BaCu₈Zn₄ in No. 139 was studied in r2SCAN, where its N(E_F) equals 0.45 per eV per atom.
Cu₅Au₅Zn₂ in No. 12 was studied in r2SCAN, where its N(E_F) equals 0.27 per eV per atom.
Within r2SCAN, Sc₃PtGa₂AlGe₂ in No. 38 is found to have a N(E_F) of 0.44 per eV per atom.
Pd₈P in No. 139 was studied in r2SCAN, where its N(E_F) equals 1.18 per eV per atom.
Within r2SCAN, Mg14ZnGa in Amm2 is found to have a N(E_F) of 0.35 per eV per atom.
Within r2SCAN, Sc3Al in P63/mmc is found to have a N(E_F) of 0.88 per eV per atom.
Tl2Ba2AgO6 in C2/m was studied in r2SCAN, where its N(E_F) equals 0.13 per eV per atom.
HfZrTiNi2Pd2As4 in Pm was studied in r2SCAN, where its N(E_F) equals 0.10 per eV per atom.
ScAu₄In in No. 65 was studied in r2SCAN, where its N(E_F) equals 0.35 per eV per atom.
Within r2SCAN, Y₄TiRh₅ in No. 123 is found to have a N(E_F) of 0.54 per eV per atom.
Ce₄AmN₅ in No. 139 was studied in r2SCAN, where its N(E_F) equals 0.82 per eV per atom.
Sc₂TlP in No. 166 was studied in r2SCAN, where its N(E_F) equals 0.53 per eV per atom.
Within r2SCAN, LaPdIn₆ in No. 123 is found to have a N(E_F) of 0.30 per eV per atom.
Within r2SCAN, PdAgZn₄ in No. 65 is found to have a N(E_F) of 0.23 per eV per atom.
Within r2SCAN, Ba2YTiO6 in Fm-3m is found to have a N(E_F) of 0.45 per eV per atom.
Within r2SCAN, Ti5As2S in Pbam is found to have a N(E_F) of 0.45 per eV per atom.
Within r2SCAN, HfV₆Ga₆ in No. 71 is found to have a N(E_F) of 0.55 per eV per atom.
FeNi₂Pd₆ in No. 147 was studied in r2SCAN, where its N(E_F) equals 0.67 per eV per atom.
Within r²SCAN+rVV10, PdZr2Te4 in C2/m is found to have a N(E_F) of 0.27 per eV per atom.
Ba₂CaPd₂ in No. 71 was studied in r2SCAN, where its N(E_F) equals 0.57 per eV per atom.
NiRh₈ in No. 139 was studied in r2SCAN, where its N(E_F) equals 1.36 per eV per atom.
Cs2CdZnSb2 in Ibam was studied in r²SCAN+rVV10, where its N(E_F) equals 0.12 per eV per atom.
WRh₂Ir in No. 40 was studied in r2SCAN, where its N(E_F) equals 0.68 per eV per atom.
Sc₃Ru₂Ge₃ in No. 63 was studied in r2SCAN, where its N(E_F) equals 0.37 per eV per atom.